formula	functional	triplet excitation energy [eV]
hBN with C on B(-1,0) B(1,2) N(0,1) N(1,1) and O on N(-1,1) and Be on B(-1,1) at (+2.5, +2.5)% strain	ΔSCF with r2SCAN	1.83